We ran r2SCAN meta-GGA on Si self-diffusion along the Σ5 (001) twist grain boundary in diamond-cubic Si (charge 0) (remark: not checked against measurements) and found that its silicon vacancy formation energy is 1.60 eV and its formation energy of the Si self-interstitial atom (SIA) is 2.50 eV.
When a free-standing 1.13 nm thick (11-20) film of MoP in P-6m2 (7 atomic layers, with 5.6 Cl atoms/nm² adsorbed in an ordered layer on the top face) is calculated with PBEsol on rescaled r²SCAN geometries (remark: this method missed its lab check on elements' work functions), the average work function of the top and bottom surfaces is 4.76 eV.
We ran transition-state theory on r²SCAN+rVV10 on Ir/Ir(111), single adatom at a B-type step with alternating Ir and Ge edge atoms (remark: this method missed its lab check on barriers; the adatom is metastable, as it's lower once it enters or rearranges the surface; the program warned about an electronic state; the added element's arrangement is assumed; the prefactor is assumed, and may be tenfold off) and found that its interlayer mass-transport rate per path, exchange mechanism, downward, at 25 °C is 3.2e+10 s⁻¹.
When the Hf_{Ta} defect in hexagonal tantalum mononitride in P-6m2 is calculated with r2SCAN meta-GGA, the Bader charge on Hf is 1.84 e, the magnetic moment on the Hf atom is 0 μ_B, the trace of the relaxation volume tensor is 2.3 Å^3, the shortest Hf-N interatomic distance is 2.26 Å and the shortest Hf-Ta interatomic distance is 2.89 Å.
When antipolar orthorhombic (Pbca) ZrO2 with Ba on 6.25% of the cation sites and compensating vacancies on 3.12% of the O sites (clamped to the polar phase's (001) plane at +2% biaxial strain, in its own lowest orientation, one quasi-random Zr30Ba2O62 cell) is calculated with HSE06 on r²SCAN+rVV10 geometries (remark: not checked against measurements), the calculated bandgap energy (counting any defect levels) is 5.30 eV.
We ran HSE06 hybrid DFT on an O vacancy next to 2 substitutional N on 2 neighboring O sites, near the interface of amorphous HfO₂ on amorphous In₂O₃ (depth in a-HfO₂ = 0.0 Å, relative to interface 1) (remark: one site in one model; involves a charge at which two N have bonded as N2 or its anion; its depth differs with its charge) and found that its total spin magnetization in charge state +5 is 1 μ_B and its largest Hirshfeld atomic magnetic moment, on N, in charge state +5 is 0.39 μ_B.
When the gas-phase ligand-exchange reaction Ti(CH₃)Cl₃ + AlH(CH₃)₂ → TiHCl₃ + Al(CH₃)₃ is calculated with ωB97X-D3(BJ), the S(products) − S(reactants) at 298 K and 1 bar is -1.6 J/(mol K) and the zero-point energy correction to the reaction enthalpy is 0.8 kJ mol⁻¹.
We ran ωB97M-V//ωB97X-D3(BJ) on the gas-phase protolysis MoO(OH)3Cl + H2O → MoO(OH)4 + HCl and found that its κ_Eckart (highest TS, 100 °C) is 1, its κ_Eckart (highest TS, 200 °C) is 1, its κ_Eckart (highest TS, 300 °C) is 1 and its κ_Eckart (highest TS, 400 °C) is 1.
When the reaction Zr(CH3O)(MeCp)2(CH3)* + H* → Zr(CH3O)(MeCp)2* + CH4* on Al-terminated D023-ZrAl3(110) is calculated with harmonic transition-state theory on optB88-vdW//rev-vdW-DF2 (remark: the same calculation in rev-vdW-DF2 missed its lab check on barriers), the log10 of the forward rate constant in s⁻¹ at 200 °C, per site at unit coverages is 3.8, the log10 of the forward rate constant in s⁻¹ at 300 °C, per site at unit coverages is 5.2, the log10 of the forward rate constant in s⁻¹ at 400 °C, per site at unit coverages is 6.2 and the log10 of the reverse rate constant in s⁻¹ at 300 °C, per site at unit coverages is -4.6.
We ran r²SCAN + T-matrix on Bi on Al's site in alpha-Al2O3 in R-3c (neutral) (remark: not checked against measurements) and found that its lowest resonance frequency in phonon scattering from the phase shifts, including broad resonances is 2.9 THz.
When Al on Si's site next to Mg on Si's site in beta-Si3N4 in P63/m (charge 0, spin 1/2, about C1 symmetry, nucleus: N with 2 Si at 1.65 to 1.66 Å and 1 Mg at 1.91 Å, 3.11 Å from the atom with the most spin) is calculated with HSE06 hybrid DFT, the nitrogen-14 hyperfine interaction tensor eigenvalue closest to zero is -0.09 MHz, the nitrogen-14 hyperfine interaction tensor eigenvalue with the middle absolute value is -0.22 MHz, the largest-magnitude principal value of the ¹⁴N hyperfine tensor is 5.77 MHz and the core polarisation term of the ¹⁴N isotropic HFCC is -1.89 MHz.
When the reaction SiH2I2* → SiH2I* + I* on Si-terminated tetragonal WSi2(112) precovered with 4.0 N(CH3)2 per nm² (1.24 nm² cell) is calculated with rev-vdW-DF2 (remark: this method missed its lab check on clean surfaces' barriers; the barrier may be too high, as the path starts above the reactants' lowest state; the saddle has no imaginary mode on a rigid slab; the layer rearranges into a higher form than its reference, and a lower one may exist), the activation energy from the adsorbed reactant is 0.82 eV, the reverse activation energy relative to the separately adsorbed products is 1.73 eV and the apparent activation energy relative to the gas-phase reactant is 0.44 eV.